DFT results

Task: estimate the RPBE//r2SCAN+rVV10 result for the etch step CH3Cl(g) → CH3 (on 1 O) + Cl (on 1 Ti) (CH3Cl breaking its C-Cl bond) on bare anatase TiO2(101) (1.16 nm² cell) (remark: not checked against measurements).
Answer: adsorption energy before reaction (negative if bound) 0.05 eV and ΔE from the separated reactants to the product 0.08 eV